Computed values

| Formula | Symmetry | System | Theory | Remark | Result |
|---|---|---|---|---|---|
| Zn₂Ag₈SrBa | P6̄m2 | - | rev-vdW-DF2 | - | density of states within about 0.4 eV of the Fermi level 0.392 states/eV per atom |
| CuAu₃Pd₂ | C2/m | Co on the Pd site (Co_{Pd}) (site 1 of 3), site fraction 1/12 | r2SCAN | - | density of states within about 0.4 eV of the Fermi level 0.386 states/eV per atom; spin polarisation near the Fermi level -12.46 % |
| Zn₂Cd₃MgO₆ | Cm | neutral Cd-on-Zn antisite (Cd_{Zn}) (site 1 of 2), vs. pure elements, 24 atoms/cell | LDA | doubtful: it includes the strain energy of another functional's geometry | defect formation energy 0.95 eV |
| Pd₃K₂Te₄ | Fmmm | (001) surface plane, 20.2 Å thick film | PBEsol | - | computed band gap 0.28 eV |
| anticotunnite Mg₂Si | - | (001) surface plane, 8.0 Å thick film | HSE06 | - | density of states within about 0.2 eV of the Fermi level 0.109 states/eV per atom |
| TaCs₂Br₆ | Fm3̄m | (110) surface plane, 15.1 Å thick film | SOGGA | - | density of states within about 0.2 eV of the Fermi level 1.212 states/eV per atom |
| Pd₄ZrHf₂Si₄ | C2/m | - | r2SCAN | - | lattice constant a 7.856 Å; lattice constant b 13.03 Å; lattice constant c 3.969 Å |
| Nb₂AlScO₈ | Cm | Se on the O site (Se_{O}) (site 5 of 8), site fraction 1/32 | HSE06 | - | lattice constant a 12.46 Å; lattice constant b 3.828 Å; lattice constant c 6.755 Å; mean distance from the doped site to its 2 nearest neighbours 2.444 Å; change in volume per atom 1.484 % |